First-principles data

self-trapped holes (a peroxide at charge +2) in amorphous InGaZnO4 (cooled at 270 K/ps), on atoms within a few Å of an O site at the top of the valence band, originally bonded to Ga at 1.86 Å, Zn at 1.93 Å, In at 2.09 Å, Fermi level at the conduction band minimum, against the perfect film | r2SCAN (remark: a learned potential made the glass; not checked against measurements, and a related check on crystals missed; one site in one model; the holes would rather be in the valence band) | defect formation energy E^f[X^q] for q = +2: 3.17 eV
α-cristobalite SiO$_2$(101) surface with 4.9 NH$_2$/nm², band of the antisymmetric Hf-Cl stretch of Cl bonded to Hf (one mode per cell) at the reacting site after the step N-H* + HfCl4 → N-HfCl3* + HCl, cell area 1.6 nm² | HSE06-D3(BJ) (remark: not checked against measurements; one of several forms of this termination; the product may have lower forms; less sure, as it couples to atoms that were held) | surface-normal component of the infrared intensity per cell: 12 km/mol